DFT results

- hexagonal La2O3 (#164), Bi_{La}, charge +1, spin 1/2, about C3v symmetry: DD-PBE0 on HSE06 geometries (remark: this charge is never the stable one) net spin on all the Bi atoms 0.19 electrons, net spin on all the La atoms 0.00 electrons, net spin on all the O atoms 0.80 electrons